{"formula": "hexagonal La₂O₃", "case": "F replacing O complexed with a missing O atom (F_O–v_O), q = -2, S = 3/2, at the O site with 6 La neighbors (avg. 2.73 Å) and the O site with 4 La neighbors (avg. 2.39 Å), approximately Cs symmetry", "xc": "DD-PBE0 on HSE06 geometries", "remark": "the ground state is unsure", "combined contribution of all fluorine atoms to the net spin magnetisation [electrons]": 0.08, "combined contribution of all lanthanum atoms to the net spin magnetisation [electrons]": 1.89, "combined contribution of all oxygen atoms to the net spin magnetisation [electrons]": 1.03}
{"formula": "baddeleyite-type HfO₂", "case": "F replacing O complexed with In replacing Hf (F_O–In_Hf), S = 1/2 center of charge -1 and roughly C1 symmetry, on the O site coordinated by 3 Hf at 2.08 Å on average", "xc": "r2SCAN on HSE06 geometries", "remark": "this charge is never the stable one", "combined contribution of all fluorine atoms to the net spin magnetisation [electrons]": 0.05, "combined contribution of all hafnium atoms to the net spin magnetisation [electrons]": 0.18, "combined contribution of all indium atoms to the net spin magnetisation [electrons]": 0.38, "combined contribution of all oxygen atoms to the net spin magnetisation [electrons]": 0.39}
{"formula": "C-type Y₂O₃", "case": "F replacing O complexed with Ge replacing Y (F_O–Ge_Y), S = 1/2 center of charge -1 and roughly C1 symmetry, on the Y site coordinated by 6 O at 2.28 Å on average", "xc": "PBEsol on HSE06 geometries", "combined contribution of all fluorine atoms to the net spin magnetisation [electrons]": 0.01, "combined contribution of all germanium atoms to the net spin magnetisation [electrons]": 0.49, "combined contribution of all oxygen atoms to the net spin magnetisation [electrons]": 0.30, "combined contribution of all yttrium atoms to the net spin magnetisation [electrons]": 0.20}
{"formula": "GaN", "case": "F replacing N complexed with Zn replacing Ga (F_N–Zn_Ga), defect charge 0, electron spin 1/2, point symmetry ~C1", "xc": "PBEsol on HSE06 geometries", "remark": "this charge is never the stable one", "combined contribution of all fluorine atoms to the net spin magnetisation [electrons]": 0.12, "combined contribution of all gallium atoms to the net spin magnetisation [electrons]": 0.47, "combined contribution of all nitrogen atoms to the net spin magnetisation [electrons]": 0.39, "combined contribution of all zinc atoms to the net spin magnetisation [electrons]": 0.03}